Relaxed structures from a DFT study of the reaction Ge2H5* → GeH2* + GeH3* (decomposition of an adsorbed fragment; the group's GeH3 moves to a surface Si atom that is three or more bonds from its site, and its Ge atom bonds to a surface Ge atom that is two bonds from its site) at the two atoms of one dimer (Si-Ge2H5 and Si-H) on otherwise clean Si0.5Ge0.5(001)-2×1, strained to the lattice of Si (−2.0%)

They can include metastable forms and reference structures, such as a clean host or a free molecule. Learned potentials proposed many of the starting structures, and made any amorphous part.

A slab (Ge57H38Si57), relaxed in r2SCAN+rVV10 with the first 64 atoms held:
152
Lattice="15.3748 0 0 0 15.3748 0 0 0 25" pbc="T T F"
H 1.922 0.803 6.033
H 5.766 0.766 6
H 9.609 0.803 6.033
H 13.453 0.766 6
H 1.922 3.04 6.033
H 9.609 3.04 6.033
H 5.766 3.078 6
H 13.453 3.078 6
H 1.922 4.647 6.033
H 5.766 4.647 6.033
H 9.609 4.61 6
H 13.453 4.61 6
H 1.922 6.884 6.033
H 5.766 6.884 6.033
H 9.609 6.922 6
H 13.453 6.922 6
H 1.922 8.453 6
H 5.766 8.453 6
H 9.609 8.453 6
H 13.453 8.491 6.033
H 13.453 10.728 6.033
H 1.922 10.765 6
H 5.766 10.765 6
H 9.609 10.765 6
H 1.922 12.335 6.033
H 5.766 12.335 6.033
H 9.609 12.297 6
H 13.453 12.335 6.033
H 1.922 14.571 6.033
H 5.766 14.571 6.033
H 9.609 14.609 6
H 13.453 14.571 6.033
Si 1.922 1.922 7.018
Ge 5.766 1.922 7.018
Si 9.609 1.922 7.018
Ge 13.453 1.922 7.018
Si 1.922 5.766 7.018
Si 5.766 5.766 7.018
Ge 9.609 5.766 7.018
Ge 13.453 5.766 7.018
Ge 1.922 9.609 7.018
Ge 5.766 9.609 7.018
Ge 9.609 9.609 7.018
Si 13.453 9.609 7.018
Si 1.922 13.453 7.018
Si 5.766 13.453 7.018
Ge 9.609 13.453 7.018
Si 13.453 13.453 7.018
Si 0 1.922 8.424
Ge 3.844 1.922 8.424
Si 7.687 1.922 8.424
Ge 11.531 1.922 8.424
Ge 0 5.766 8.424
Si 3.844 5.766 8.424
Ge 7.687 5.766 8.424
Ge 11.531 5.766 8.424
Ge 0 9.609 8.424
Si 3.844 9.609 8.424
Si 7.687 9.609 8.424
Si 11.531 9.609 8.424
Ge 0 13.453 8.424
Ge 3.844 13.453 8.424
Si 7.687 13.453 8.424
Si 11.531 13.453 8.424
Si 7.668 0.003 9.793
Si 15.32 0.031 9.814
Ge 7.675 3.814 9.833
Si 11.606 3.841 9.826
Ge 15.327 3.815 9.848
Si 3.888 3.865 9.783
Ge 3.836 7.691 9.82
Ge 7.667 7.715 9.846
Ge 11.556 7.722 9.832
Si 15.354 7.686 9.823
Ge 3.881 11.502 9.837
Si 7.693 11.526 9.778
Si 11.543 11.529 9.782
Si 15.365 11.532 9.818
Ge 11.542 15.348 9.862
Ge 3.842 15.372 9.878
Si 1.851 0.028 11.146
Ge 1.977 3.815 11.145
Si 1.876 7.714 11.142
Si 1.907 11.511 11.12
Si 9.613 11.523 11.102
Ge 9.671 3.796 11.157
Si 9.62 7.729 11.156
Si 9.557 15.368 11.162
Si 13.464 0.018 11.297
Ge 5.739 3.829 11.303
Si 13.439 3.831 11.317
Ge 5.74 7.712 11.344
Ge 13.483 7.702 11.316
Ge 5.832 11.523 11.308
Ge 13.454 11.543 11.268
Ge 5.797 15.354 11.332
Si 9.518 13.43 12.448
Si 1.917 1.895 12.522
Si 9.581 1.881 12.547
Ge 1.921 5.787 12.541
Ge 9.695 5.791 12.478
Si 1.904 9.626 12.467
Si 9.566 9.629 12.478
Ge 1.902 13.448 12.497
Si 13.423 1.923 12.701
Si 13.498 9.636 12.73
Si 13.51 13.483 12.688
Ge 5.713 1.917 12.816
Ge 13.476 5.745 12.795
Ge 5.739 5.757 12.781
Ge 5.774 9.624 12.847
Ge 5.809 13.427 12.842
Ge 11.461 13.482 13.934
Ge 0.036 1.871 14.039
Ge 7.824 5.819 14.005
Si 0.102 9.543 14.004
Ge 11.463 9.54 13.994
Si 3.676 9.701 14.03
Ge 7.772 1.785 14.14
Si 3.68 1.989 14.081
Ge 11.458 2.103 14.088
Si 0.092 5.915 14.122
Si 7.848 9.699 14.085
Si 3.744 13.268 14.08
Si 7.86 13.421 14.105
Si 0.043 13.575 14.076
Ge 3.769 5.632 14.225
Ge 11.446 5.687 14.153
Si 2.803 7.694 14.814
Si 0.941 11.566 14.78
Ge 10.453 0.065 14.902
Si 0.95 3.895 14.851
Ge 10.426 11.525 14.893
Ge 2.851 15.3 14.884
Ge 8.696 3.839 15.111
Si 8.424 7.745 15.264
Si 10.815 7.671 15.311
Si 0.576 7.764 15.526
Si 8.154 11.55 15.553
Si 8.182 15.259 15.587
Ge 0.469 0.005 15.692
Si 11.075 3.866 15.701
Ge 3.21 11.48 15.661
Ge 3.21 3.736 15.751
H 11.344 7.781 16.702
H 7.766 4.116 16.785
H 5.887 7.565 17.272
Ge 7.402 7.374 17.373
Ge 7.749 5.079 18.07
H 7.93 8.237 18.518
H 9.103 4.817 18.717
H 6.625 4.479 18.912

A slab (Ge57H38Si57), relaxed in r2SCAN+rVV10 with the first 64 atoms held:
152
Lattice="15.3748 0 0 0 15.3748 0 0 0 25" pbc="T T F"
H 1.922 0.803 6.033
H 5.766 0.766 6
H 9.609 0.803 6.033
H 13.453 0.766 6
H 1.922 3.04 6.033
H 9.609 3.04 6.033
H 5.766 3.078 6
H 13.453 3.078 6
H 1.922 4.647 6.033
H 5.766 4.647 6.033
H 9.609 4.61 6
H 13.453 4.61 6
H 1.922 6.884 6.033
H 5.766 6.884 6.033
H 9.609 6.922 6
H 13.453 6.922 6
H 1.922 8.453 6
H 5.766 8.453 6
H 9.609 8.453 6
H 13.453 8.491 6.033
H 13.453 10.728 6.033
H 1.922 10.765 6
H 5.766 10.765 6
H 9.609 10.765 6
H 1.922 12.335 6.033
H 5.766 12.335 6.033
H 9.609 12.297 6
H 13.453 12.335 6.033
H 1.922 14.571 6.033
H 5.766 14.571 6.033
H 9.609 14.609 6
H 13.453 14.571 6.033
Si 1.922 1.922 7.018
Ge 5.766 1.922 7.018
Si 9.609 1.922 7.018
Ge 13.453 1.922 7.018
Si 1.922 5.766 7.018
Si 5.766 5.766 7.018
Ge 9.609 5.766 7.018
Ge 13.453 5.766 7.018
Ge 1.922 9.609 7.018
Ge 5.766 9.609 7.018
Ge 9.609 9.609 7.018
Si 13.453 9.609 7.018
Si 1.922 13.453 7.018
Si 5.766 13.453 7.018
Ge 9.609 13.453 7.018
Si 13.453 13.453 7.018
Si 0 1.922 8.424
Ge 3.844 1.922 8.424
Si 7.687 1.922 8.424
Ge 11.531 1.922 8.424
Ge 0 5.766 8.424
Si 3.844 5.766 8.424
Ge 7.687 5.766 8.424
Ge 11.531 5.766 8.424
Ge 0 9.609 8.424
Si 3.844 9.609 8.424
Si 7.687 9.609 8.424
Si 11.531 9.609 8.424
Ge 0 13.453 8.424
Ge 3.844 13.453 8.424
Si 7.687 13.453 8.424
Si 11.531 13.453 8.424
Si 7.67 -0.001 9.794
Si 15.316 0.029 9.816
Ge 7.676 3.817 9.836
Si 11.598 3.847 9.835
Ge 15.325 3.816 9.846
Si 3.893 3.868 9.789
Ge 3.824 7.686 9.817
Ge 7.665 7.714 9.844
Ge 11.549 7.715 9.838
Si 15.343 7.686 9.826
Ge 3.878 11.505 9.832
Si 7.702 11.528 9.769
Si 11.566 11.534 9.774
Si 15.366 11.533 9.816
Ge 11.545 15.344 9.863
Ge 3.834 15.372 9.875
Si 1.848 0.025 11.148
Ge 1.976 3.812 11.143
Si 1.868 7.713 11.145
Si 1.908 11.51 11.117
Si 9.63 11.533 11.074
Ge 9.66 3.81 11.18
Si 9.607 7.725 11.163
Si 9.559 15.347 11.164
Si 13.463 0.005 11.305
Ge 5.749 3.837 11.315
Si 13.438 3.834 11.317
Ge 5.733 7.697 11.329
Ge 13.476 7.715 11.326
Ge 5.836 11.532 11.285
Ge 13.47 11.546 11.276
Ge 5.791 15.364 11.32
Si 9.666 9.649 12.435
Si 1.922 1.894 12.522
Si 9.598 1.865 12.531
Ge 1.913 5.783 12.539
Ge 9.657 5.802 12.535
Si 1.906 9.627 12.467
Ge 1.905 13.443 12.497
Si 9.588 13.409 12.461
Si 13.436 1.922 12.691
Si 13.475 9.642 12.748
Si 13.484 13.481 12.712
Ge 5.72 1.916 12.817
Ge 13.471 5.748 12.796
Ge 5.743 5.766 12.808
Ge 5.747 9.625 12.798
Ge 5.798 13.432 12.82
Si 7.864 9.63 13.923
Ge 0.041 1.874 14.037
Si 0.099 9.555 13.995
Si 3.678 9.703 14.032
Ge 11.451 9.706 14.028
Ge 11.458 13.297 13.991
Ge 7.785 1.76 14.129
Si 3.685 1.995 14.08
Ge 11.47 2.05 14.073
Ge 7.782 5.831 14.142
Si 0.087 5.918 14.125
Si 3.747 13.274 14.079
Si 7.858 13.519 14.062
Si 0.042 13.576 14.072
Ge 3.756 5.633 14.223
Ge 11.447 5.724 14.171
Si 0.951 3.9 14.849
Si 2.8 7.698 14.816
Si 0.944 11.572 14.783
Ge 2.856 15.307 14.883
Ge 10.548 15.346 14.87
Ge 8.778 3.797 15.002
Si 8.654 11.534 15.01
Si 8.5 7.818 15.26
Si 10.892 7.759 15.283
Si 0.575 7.777 15.515
Si 8.262 15.273 15.609
Ge 0.475 0.004 15.687
Si 11.074 3.844 15.654
Ge 3.221 11.485 15.66
Ge 11.039 11.518 15.709
Ge 3.209 3.738 15.754
H 7.689 11.524 16.448
H 11.373 7.839 16.695
H 5.911 8.055 17.243
Ge 7.421 8.293 17.321
Ge 7.641 10.653 17.836
H 6.417 11.332 18.447
H 8.92 11.099 18.529
H 7.963 7.58 18.561

A slab (Ge57H41Si57, net moment 1 μB), relaxed in r2SCAN+rVV10 with the first 64 atoms held:
155
Lattice="15.3748 0 0 0 15.3748 0 0 0 25" pbc="T T F"
H 1.922 0.803 6.033
H 5.766 0.766 6
H 9.609 0.803 6.033
H 13.453 0.766 6
H 1.922 3.04 6.033
H 9.609 3.04 6.033
H 5.766 3.078 6
H 13.453 3.078 6
H 1.922 4.647 6.033
H 5.766 4.647 6.033
H 9.609 4.61 6
H 13.453 4.61 6
H 1.922 6.884 6.033
H 5.766 6.884 6.033
H 9.609 6.921 6
H 13.453 6.921 6
H 1.922 8.453 6
H 5.766 8.453 6
H 9.609 8.453 6
H 13.453 8.491 6.033
H 13.453 10.728 6.033
H 1.922 10.765 6
H 5.766 10.765 6
H 9.609 10.765 6
H 1.922 12.335 6.033
H 5.766 12.335 6.033
H 9.609 12.297 6
H 13.453 12.335 6.033
H 1.922 14.571 6.033
H 5.766 14.571 6.033
H 9.609 14.609 6
H 13.453 14.571 6.033
Si 1.922 1.922 7.018
Ge 5.766 1.922 7.018
Si 9.609 1.922 7.018
Ge 13.453 1.922 7.018
Si 1.922 5.766 7.018
Si 5.766 5.766 7.018
Ge 9.609 5.766 7.018
Ge 13.453 5.766 7.018
Ge 1.922 9.609 7.018
Ge 5.766 9.609 7.018
Ge 9.609 9.609 7.018
Si 13.453 9.609 7.018
Si 1.922 13.453 7.018
Si 5.766 13.453 7.018
Ge 9.609 13.453 7.018
Si 13.453 13.453 7.018
Si 0 1.922 8.424
Ge 3.844 1.922 8.424
Si 7.687 1.922 8.424
Ge 11.531 1.922 8.424
Ge 0 5.766 8.424
Si 3.844 5.766 8.424
Ge 7.687 5.766 8.424
Ge 11.531 5.766 8.424
Ge 0 9.609 8.424
Si 3.844 9.609 8.424
Si 7.687 9.609 8.424
Si 11.531 9.609 8.424
Ge 0 13.453 8.424
Ge 3.844 13.453 8.424
Si 7.687 13.453 8.424
Si 11.531 13.453 8.424
Si 7.678 0.004 9.79
Si 15.32 0.029 9.812
Ge 7.656 3.818 9.829
Si 11.596 3.831 9.824
Ge 15.32 3.81 9.845
Si 3.87 3.864 9.784
Ge 3.851 7.693 9.809
Ge 7.677 7.714 9.849
Ge 11.561 7.727 9.834
Si 15.367 7.688 9.811
Ge 3.868 11.499 9.84
Si 7.695 11.527 9.779
Si 11.539 11.528 9.787
Si 15.356 11.533 9.823
Ge 3.83 0.001 9.878
Ge 11.549 15.348 9.87
Ge 9.648 3.766 11.148
Si 1.892 7.709 11.121
Si 1.896 11.497 11.132
Si 9.607 11.51 11.115
Si 1.843 0.025 11.156
Ge 1.959 3.813 11.155
Si 9.626 7.749 11.167
Si 9.559 15.362 11.172
Si 13.479 0.005 11.305
Ge 5.723 3.849 11.297
Si 13.431 3.806 11.31
Ge 5.749 7.715 11.34
Ge 13.504 7.715 11.299
Ge 5.829 11.514 11.298
Ge 13.448 11.558 11.279
Ge 5.8 15.372 11.31
Ge 9.786 5.778 12.429
Si 1.913 1.893 12.541
Ge 1.986 5.795 12.51
Si 1.938 9.602 12.463
Si 9.583 9.629 12.521
Ge 1.902 13.439 12.498
Si 9.618 13.423 12.451
Si 9.599 1.869 12.565
Si 13.423 1.908 12.709
Ge 13.52 5.74 12.742
Si 13.481 9.637 12.722
Si 13.478 13.488 12.729
Ge 5.703 1.927 12.798
Ge 5.743 5.769 12.786
Ge 5.78 13.444 12.793
Ge 5.758 9.627 12.85
Ge 7.893 5.803 13.89
Si 0.106 9.598 13.964
Ge 11.46 9.598 13.999
Si 3.666 9.686 14.038
Si 7.847 13.409 14.011
Ge 11.436 13.547 14.002
Ge 0.028 1.837 14.067
Ge 11.44 1.856 14.067
Si 3.688 2.027 14.092
Si 0.139 5.817 14.054
Ge 11.519 5.77 14.121
Si 7.817 9.605 14.107
Si 3.743 13.313 14.074
Si 0.043 13.563 14.081
Ge 7.732 1.982 14.173
Ge 3.749 5.726 14.187
Si 0.998 11.585 14.79
Si 1.023 3.83 14.851
Ge 2.861 15.342 14.897
Si 8.788 15.36 14.888
Si 10.904 3.815 15.305
Si 0.766 7.739 15.258
Si 8.442 7.657 15.287
Si 10.829 7.713 15.298
Si 3.164 7.768 15.294
Si 8.445 11.537 15.298
Ge 10.878 11.564 15.284
Ge 8.474 3.964 15.41
Ge 3.264 11.504 15.634
Ge 3.279 3.804 15.73
Ge 0.48 15.352 15.703
Ge 11.064 15.355 15.685
H 0.156 7.768 16.62
H 11.467 3.789 16.686
H 11.376 7.774 16.684
H 7.88 11.597 16.677
H 11.457 11.563 16.707
Ge 7.71 5.908 16.975
H 9.207 5.89 17.505
Ge 3.955 7.958 17.528
H 5.383 8.501 17.522
H 3.948 6.598 18.22
H 3.076 8.917 18.326

A slab (Ge57H38Si57), relaxed in r2SCAN+rVV10 with the first 64 atoms held:
152
Lattice="15.3748 0 0 0 15.3748 0 0 0 25" pbc="T T F"
H 1.922 0.803 6.033
H 5.766 0.766 6
H 9.609 0.803 6.033
H 13.453 0.766 6
H 1.922 3.04 6.033
H 9.609 3.04 6.033
H 5.766 3.078 6
H 13.453 3.078 6
H 1.922 4.647 6.033
H 5.766 4.647 6.033
H 9.609 4.61 6
H 13.453 4.61 6
H 1.922 6.884 6.033
H 5.766 6.884 6.033
H 9.609 6.921 6
H 13.453 6.921 6
H 1.922 8.453 6
H 5.766 8.453 6
H 9.609 8.453 6
H 13.453 8.491 6.033
H 13.453 10.728 6.033
H 1.922 10.765 6
H 5.766 10.765 6
H 9.609 10.765 6
H 1.922 12.335 6.033
H 5.766 12.335 6.033
H 9.609 12.297 6
H 13.453 12.335 6.033
H 1.922 14.571 6.033
H 5.766 14.571 6.033
H 9.609 14.609 6
H 13.453 14.571 6.033
Si 1.922 1.922 7.018
Ge 5.766 1.922 7.018
Si 9.609 1.922 7.018
Ge 13.453 1.922 7.018
Si 1.922 5.766 7.018
Si 5.766 5.766 7.018
Ge 9.609 5.766 7.018
Ge 13.453 5.766 7.018
Ge 1.922 9.609 7.018
Ge 5.766 9.609 7.018
Ge 9.609 9.609 7.018
Si 13.453 9.609 7.018
Si 1.922 13.453 7.018
Si 5.766 13.453 7.018
Ge 9.609 13.453 7.018
Si 13.453 13.453 7.018
Si 0 1.922 8.424
Ge 3.844 1.922 8.424
Si 7.687 1.922 8.424
Ge 11.531 1.922 8.424
Ge 0 5.766 8.424
Si 3.844 5.766 8.424
Ge 7.687 5.766 8.424
Ge 11.531 5.766 8.424
Ge 0 9.609 8.424
Si 3.844 9.609 8.424
Si 7.687 9.609 8.424
Si 11.531 9.609 8.424
Ge 0 13.453 8.424
Ge 3.844 13.453 8.424
Si 7.687 13.453 8.424
Si 11.531 13.453 8.424
Si 7.679 0.002 9.789
Si 15.322 0.029 9.81
Ge 7.66 3.817 9.831
Si 11.595 3.831 9.826
Ge 15.321 3.811 9.846
Si 3.874 3.865 9.785
Ge 3.844 7.692 9.813
Ge 7.67 7.715 9.847
Ge 11.558 7.728 9.833
Si 15.367 7.688 9.812
Ge 3.869 11.499 9.839
Si 7.696 11.528 9.78
Si 11.539 11.528 9.787
Si 15.358 11.533 9.823
Ge 3.831 0.001 9.875
Ge 11.549 15.348 9.869
Si 1.886 7.709 11.132
Si 1.897 11.497 11.133
Si 9.609 11.512 11.117
Si 1.846 0.026 11.153
Ge 1.961 3.811 11.155
Ge 9.651 3.766 11.156
Si 9.621 7.754 11.162
Si 9.559 15.36 11.172
Si 13.481 0.004 11.301
Si 13.431 3.804 11.31
Ge 5.728 3.85 11.301
Ge 5.744 7.713 11.342
Ge 13.502 7.712 11.297
Ge 5.829 11.515 11.296
Ge 13.448 11.558 11.277
Ge 5.799 15.373 11.305
Ge 9.784 5.784 12.425
Si 1.916 1.891 12.538
Ge 1.991 5.793 12.52
Si 1.936 9.605 12.473
Si 9.572 9.634 12.522
Ge 1.903 13.442 12.494
Si 9.613 13.42 12.458
Si 9.601 1.866 12.567
Si 13.429 1.906 12.707
Ge 13.514 5.738 12.743
Si 13.477 9.635 12.716
Si 13.482 13.488 12.725
Ge 5.702 1.923 12.796
Ge 5.747 5.768 12.796
Ge 5.753 9.628 12.847
Ge 5.776 13.447 12.79
Ge 7.9 5.835 13.9
Si 0.09 9.601 13.972
Ge 11.461 9.591 13.994
Si 3.668 9.692 14.042
Si 7.838 13.409 14.013
Ge 11.447 13.553 14.002
Ge 0.033 1.835 14.063
Ge 11.452 1.839 14.07
Si 3.689 2.029 14.091
Si 0.127 5.809 14.062
Ge 11.517 5.776 14.126
Si 7.806 9.609 14.105
Si 3.742 13.312 14.072
Si 0.046 13.564 14.075
Ge 7.731 1.971 14.17
Ge 3.755 5.719 14.196
Si 0.992 11.583 14.79
Si 1.018 3.828 14.857
Ge 2.861 15.342 14.893
Si 8.787 15.354 14.888
Si 0.788 7.734 15.206
Si 10.898 3.809 15.273
Si 8.437 7.681 15.307
Si 10.822 7.717 15.301
Si 3.179 7.769 15.296
Si 8.429 11.537 15.295
Ge 10.876 11.562 15.282
Ge 8.498 3.954 15.382
Ge 3.26 11.508 15.638
Ge 3.277 3.799 15.736
Ge 0.48 15.35 15.702
Ge 11.066 15.35 15.69
H 11.383 7.782 16.68
H 7.862 11.597 16.673
Ge 7.674 5.897 16.944
H 9.189 5.884 17.428
Ge 3.963 7.959 17.534
H 5.379 8.534 17.526
H 3.991 6.59 18.206
H 3.064 8.889 18.343

A slab (Ge57H38Si57), relaxed in r2SCAN+rVV10 with the first 64 atoms held:
152
Lattice="15.3748 0 0 0 15.3748 0 0 0 25" pbc="T T F"
H 1.922 0.803 6.033
H 5.766 0.766 6
H 9.609 0.803 6.033
H 13.453 0.766 6
H 1.922 3.04 6.033
H 9.609 3.04 6.033
H 5.766 3.078 6
H 13.453 3.078 6
H 1.922 4.647 6.033
H 5.766 4.647 6.033
H 9.609 4.61 6
H 13.453 4.61 6
H 1.922 6.884 6.033
H 5.766 6.884 6.033
H 9.609 6.921 6
H 13.453 6.921 6
H 1.922 8.453 6
H 5.766 8.453 6
H 9.609 8.453 6
H 13.453 8.491 6.033
H 13.453 10.728 6.033
H 1.922 10.765 6
H 5.766 10.765 6
H 9.609 10.765 6
H 1.922 12.335 6.033
H 5.766 12.335 6.033
H 9.609 12.297 6
H 13.453 12.335 6.033
H 1.922 14.571 6.033
H 5.766 14.571 6.033
H 9.609 14.609 6
H 13.453 14.571 6.033
Si 1.922 1.922 7.018
Ge 5.766 1.922 7.018
Si 9.609 1.922 7.018
Ge 13.453 1.922 7.018
Si 1.922 5.766 7.018
Si 5.766 5.766 7.018
Ge 9.609 5.766 7.018
Ge 13.453 5.766 7.018
Ge 1.922 9.609 7.018
Ge 5.766 9.609 7.018
Ge 9.609 9.609 7.018
Si 13.453 9.609 7.018
Si 1.922 13.453 7.018
Si 5.766 13.453 7.018
Ge 9.609 13.453 7.018
Si 13.453 13.453 7.018
Si 0 1.922 8.424
Ge 3.844 1.922 8.424
Si 7.687 1.922 8.424
Ge 11.531 1.922 8.424
Ge 0 5.766 8.424
Si 3.844 5.766 8.424
Ge 7.687 5.766 8.424
Ge 11.531 5.766 8.424
Ge 0 9.609 8.424
Si 3.844 9.609 8.424
Si 7.687 9.609 8.424
Si 11.531 9.609 8.424
Ge 0 13.453 8.424
Ge 3.844 13.453 8.424
Si 7.687 13.453 8.424
Si 11.531 13.453 8.424
Si 7.682 0.006 9.806
Si 15.317 0.028 9.812
Ge 7.655 3.815 9.824
Si 11.611 3.827 9.81
Ge 15.331 3.813 9.841
Si 3.876 3.86 9.772
Ge 3.832 7.695 9.81
Ge 7.681 7.714 9.848
Ge 11.578 7.731 9.82
Si 15.366 7.692 9.816
Ge 3.869 11.5 9.839
Si 7.692 11.525 9.78
Si 11.532 11.526 9.8
Si 15.341 11.534 9.828
Ge 3.839 0 9.883
Ge 11.537 15.349 9.879
Si 1.846 0.023 11.149
Ge 9.665 3.748 11.116
Ge 1.974 3.814 11.145
Si 1.882 7.72 11.143
Si 9.652 7.778 11.141
Si 1.893 11.511 11.119
Si 9.591 11.505 11.128
Si 9.556 15.347 11.213
Ge 5.718 3.826 11.289
Si 13.44 3.817 11.3
Ge 5.734 7.725 11.32
Ge 13.502 7.751 11.303
Ge 5.828 11.509 11.302
Ge 13.439 11.552 11.303
Ge 5.807 15.356 11.333
Si 13.47 15.369 11.304
Ge 9.736 5.776 12.354
Si 1.91 1.895 12.52
Ge 1.948 5.79 12.534
Si 1.893 9.631 12.473
Si 9.588 9.622 12.545
Ge 1.892 13.444 12.5
Si 9.613 13.402 12.496
Si 9.548 1.9 12.595
Si 13.438 1.917 12.682
Ge 5.726 5.767 12.733
Ge 13.56 5.759 12.715
Si 13.438 13.492 12.746
Ge 5.695 1.918 12.818
Si 13.441 9.641 12.778
Ge 5.782 13.419 12.823
Ge 5.766 9.615 12.853
Ge 7.869 5.805 13.808
Ge 0.032 1.859 14.045
Ge 11.548 5.896 14.046
Si 0.082 9.547 14.001
Si 3.669 9.709 14.034
Ge 11.469 1.826 14.072
Si 3.665 1.992 14.083
Si 0.122 5.919 14.113
Si 7.815 9.565 14.132
Ge 11.415 9.74 14.085
Si 3.732 13.262 14.086
Si 7.839 13.311 14.071
Ge 11.417 13.397 14.058
Si 0.022 13.566 14.066
Ge 7.712 1.943 14.234
Ge 3.788 5.641 14.223
Si 0.951 3.887 14.841
Si 2.806 7.7 14.813
Si 0.93 11.565 14.783
Si 10.705 3.892 14.855
Ge 2.846 15.298 14.888
Si 8.761 15.28 14.911
Si 8.437 7.572 15.309
Si 10.815 7.766 15.296
Si 8.627 11.435 15.328
Ge 8.38 4.05 15.432
Si 0.579 7.769 15.521
Ge 11.037 15.304 15.648
Ge 3.211 3.745 15.747
Ge 3.204 11.479 15.674
Ge 0.466 15.361 15.689
Ge 11.077 11.578 15.755
H 7.685 11.743 16.583
H 11.374 7.697 16.677
Ge 7.778 5.95 17.015
H 6.251 5.854 17.154
H 6.433 10.09 17.467
Ge 7.998 10.218 17.559
H 8.399 5.946 18.42
H 8.075 11.265 18.723

A slab (Ge57H38Si57), relaxed in r2SCAN+rVV10 with the first 64 atoms held:
152
Lattice="15.3748 0 0 0 15.3748 0 0 0 25" pbc="T T F"
H 1.922 0.803 6.033
H 5.766 0.766 6
H 9.609 0.803 6.033
H 13.453 0.766 6
H 1.922 3.04 6.033
H 9.609 3.04 6.033
H 5.766 3.078 6
H 13.453 3.078 6
H 1.922 4.647 6.033
H 5.766 4.647 6.033
H 9.609 4.61 6
H 13.453 4.61 6
H 1.922 6.884 6.033
H 5.766 6.884 6.033
H 9.609 6.922 6
H 13.453 6.922 6
H 1.922 8.453 6
H 5.766 8.453 6
H 9.609 8.453 6
H 13.453 8.491 6.033
H 13.453 10.728 6.033
H 1.922 10.765 6
H 5.766 10.765 6
H 9.609 10.765 6
H 1.922 12.335 6.033
H 5.766 12.335 6.033
H 9.609 12.297 6
H 13.453 12.335 6.033
H 1.922 14.571 6.033
H 5.766 14.571 6.033
H 9.609 14.609 6
H 13.453 14.571 6.033
Si 1.922 1.922 7.018
Ge 5.766 1.922 7.018
Si 9.609 1.922 7.018
Ge 13.453 1.922 7.018
Si 1.922 5.766 7.018
Si 5.766 5.766 7.018
Ge 9.609 5.766 7.018
Ge 13.453 5.766 7.018
Ge 1.922 9.609 7.018
Ge 5.766 9.609 7.018
Ge 9.609 9.609 7.018
Si 13.453 9.609 7.018
Si 1.922 13.453 7.018
Si 5.766 13.453 7.018
Ge 9.609 13.453 7.018
Si 13.453 13.453 7.018
Si 0 1.922 8.424
Ge 3.844 1.922 8.424
Si 7.687 1.922 8.424
Ge 11.531 1.922 8.424
Ge 0 5.766 8.424
Si 3.844 5.766 8.424
Ge 7.687 5.766 8.424
Ge 11.531 5.766 8.424
Ge 0 9.609 8.424
Si 3.844 9.609 8.424
Si 7.687 9.609 8.424
Si 11.531 9.609 8.424
Ge 0 13.453 8.424
Ge 3.844 13.453 8.424
Si 7.687 13.453 8.424
Si 11.531 13.453 8.424
Si 7.675 0.004 9.794
Si 15.314 0.028 9.816
Ge 7.662 3.815 9.824
Si 11.61 3.827 9.815
Ge 15.329 3.812 9.845
Si 3.88 3.86 9.777
Ge 3.828 7.695 9.815
Ge 7.665 7.717 9.84
Ge 11.568 7.736 9.825
Si 15.359 7.69 9.819
Ge 3.875 11.498 9.841
Si 7.701 11.524 9.784
Si 11.538 11.525 9.799
Si 15.347 11.533 9.825
Ge 3.835 0.002 9.883
Ge 11.54 15.35 9.875
Ge 1.976 3.811 11.146
Ge 9.663 3.755 11.121
Si 1.877 7.713 11.147
Si 9.623 7.764 11.131
Si 1.896 11.509 11.118
Si 9.603 11.507 11.139
Si 1.844 0.025 11.152
Si 9.547 0.001 11.185
Ge 5.806 0.001 11.327
Si 13.468 0.004 11.311
Ge 5.728 3.826 11.292
Si 13.441 3.811 11.308
Ge 5.733 7.714 11.327
Ge 13.495 7.727 11.31
Ge 5.839 11.505 11.306
Ge 13.447 11.55 11.299
Ge 9.767 5.786 12.348
Si 1.913 1.894 12.527
Ge 1.951 5.784 12.542
Si 1.898 9.628 12.468
Si 9.593 9.611 12.548
Ge 1.899 13.441 12.498
Si 9.644 13.432 12.465
Si 9.572 1.893 12.583
Si 13.412 1.915 12.706
Ge 13.54 5.745 12.738
Ge 5.745 5.761 12.748
Si 13.46 13.488 12.739
Ge 5.722 1.925 12.833
Si 13.465 9.634 12.763
Ge 5.77 13.431 12.801
Ge 5.769 9.61 12.86
Ge 7.908 5.785 13.793
Ge 0.027 1.864 14.043
Ge 11.503 5.778 14.033
Si 0.093 9.544 14.005
Si 3.666 9.702 14.035
Si 7.838 13.422 14.036
Ge 11.423 1.869 14.067
Si 3.678 1.996 14.084
Si 0.117 5.906 14.113
Ge 11.437 9.653 14.067
Si 3.734 13.271 14.089
Ge 11.434 13.463 14.053
Si 0.035 13.569 14.073
Ge 3.798 5.634 14.229
Si 7.806 9.531 14.183
Ge 7.749 1.988 14.252
Si 2.81 7.689 14.818
Si 0.938 11.565 14.786
Si 0.954 3.883 14.853
Si 8.853 11.504 14.888
Ge 2.849 15.309 14.891
Si 8.84 15.346 14.916
Si 10.927 3.859 15.29
Si 8.479 7.526 15.311
Si 10.862 7.684 15.282
Ge 8.503 4.076 15.418
Si 0.581 7.758 15.516
Ge 3.212 11.479 15.669
Ge 11.116 11.56 15.662
Ge 11.109 15.342 15.676
Ge 0.468 15.37 15.691
Ge 3.219 3.741 15.755
H 11.406 7.68 16.671
H 6.203 5.857 17.044
Ge 7.739 5.893 16.996
H 13.464 3.507 17.223
Ge 11.985 3.857 17.411
H 11.899 5.239 18.054
H 11.36 2.84 18.359
H 8.271 5.936 18.437
